Calculated properties

| formula | method | remark | Φ<sub>Bn</sub> [eV] | Φ<sub>Bp</sub> [eV] | experimental value |
|---|---|---|---|---|---|
| Fm-3m Al(111) on P63mc ZnS(0001)A [4H polytype] | r2SCAN+rVV10 with HSE06 band edges | this method failed a lab check: a barrier's change between two metals on one substrate | 1.51 | 1.93 | Al on ZnS: Schottky barrier for electrons 0.8 eV (300 K) |